Calculated properties

* baryte (barium sulphate), (001) surface, slab thickness = 3.6 Å: HSE12 IP 7.89 eV
* AsGa3P2 (No. 9), (010) surface, slab thickness = 5.8 Å: HSE06 IP 5.76 eV
* gallium orthotantalate (No. 109), (100) surface, slab thickness = 9.8 Å: HLE16 IP 9.01 eV
* dipotassium trisulfide (No. 36), (100) surface, slab thickness = 7.2 Å: r2SCAN IP 4.83 eV
* Cu2GeMgSe4 (No. 121), (100) surface, slab thickness = 5.7 Å: PBEsol+D3 IP 5.39 eV
* lithium metaantimonate (No. 167), (11-20) surface, slab thickness = 10.4 Å: LDA IP 7.68 eV
* Mo2SSeTe2, nanosheet: HSE06 (remark: doubtful) IP 5.53 eV
* CaIrO4 (No. 14), (010) surface, slab thickness = 7.7 Å: r²SCAN+D3(BJ)-ATM IP 5.21 eV
* TeSe2 (R-3m), sheet, 5 layers: HSE06+D3 IP 5.75 eV
* ClLiO2, nanosheet: HSEsol IP 6.20 eV
* CrLaSe3 (No. 62), (010) surface, slab thickness = 5.9 Å: r2SCAN IP 5.13 eV
* BrH3O (No. 160), nanosheet, 2 ML: r²SCAN+rVV10 (remark: doubtful) IP 7.97 eV
* AuInTe2 (No. 121), (001) surface, slab thickness = 6.9 Å: r2SCAN IP 5.92 eV
* lithium zirconium oxide (No. 65), (010) surface, slab thickness = 9.5 Å: HSE06 IP 7.02 eV
* CdO2Zn (No. 33), (010) surface, slab thickness = 13.7 Å: r2SCAN IP 5.96 eV
* RbKCl2 (Fm-3m), (110) surface, 5.4 Å film: HSE06 IP 6.43 eV
* Br5Fr4Rb (No. 71), (100) surface, slab thickness = 10.2 Å: SCAN+rVV10 IP 5.55 eV
* perovskite BiO3Rh, (001) surface, slab thickness = 5.3 Å: r2SCAN IP 4.33 eV
* Sc2S3, sheet: LDA IP 7.10 eV
* CsInBr3 (Fm-3m), (110) surface, 12.1 Å film: r²SCAN+rVV10 IP 5.16 eV
* Al2Ge2O7 (P21/c), (010) surface, 4.8 Å film: PBEsol IP 7.60 eV
* MgSb2Sr2 (No. 36), (010) surface, slab thickness = 8.8 Å: r2SCAN IP 3.23 eV
* AlBaIrO6 (No. 149), (11-20) surface, slab thickness = 7.6 Å: HSEsol IP 6.88 eV
* Cd3S2Se3Zn2 (No. 160), (11-20) surface, slab thickness = 8.2 Å: HSE06 IP 6.42 eV